Crystal & Case & Theory & Remark & log10(rate on TaN(100) / rate on HfO$_{2}$) at 250 °C & log10(rate on TaN(100) / rate on HfO$_{2}$) at 400 °C & log10(rate on TaN(100) / rate on HfO$_{2}$) at 550 °C \\
\hline
bare cubic TaN(100), distorted versus amorphous HfO2 with 6.7 OH per nm² & initial uptake of MoO2Cl2 with no inhibitor, partial pressure of the precursor: 10 Pa & transition-state theory on rev-vdW-DF2//r2SCAN+rVV10 (no better than guessing on published processes) & this method missed its lab check on sticking probabilities; first steps on ideal surfaces, not a film's selectivity; one patch of a glass that a learned potential made; this approach missed its lab check on selectivity; uptake on TaN(100) may be too high & 0.0 & 0.1 & 0.4 \\